Calculated properties

With DFT (r2SCAN), we obtain for a neutral Mg-site vacancy (V_{Mg}) (site 1 of 3) in Mg3CdZn3O7 (Cm) (28-atom cell) a mean radial shift ⟨Δr⟩ of the defect's first neighbours (negative if inward) of 0.279 Å and a displacement d_max of the most displaced host atom of 0.418 Å. Calculations on a neutral Zn-site vacancy (V_{Zn}) (site 3 of 4) in CaMg3Zn8 (Cm) (36-atom cell) with DFT (r2SCAN) yield a mean radial shift ⟨Δr⟩ of the defect's first neighbours (negative if inward) of -0.016 Å and a displacement d_max of the most displaced host atom of 0.160 Å.